Simulation summary

formula & symmetry & case & functional & density of electronic states g(E) within roughly 0.4 eV on either side of the Fermi level [states/eV per atom] \\
\hline
SnGe$_{2}$ & P3m1 & neutral Ge on the Sn site (Ge$_\text{Sn}$) (site 2 of 2), 24-atom supercell & PBE+D3 & 0.083 \\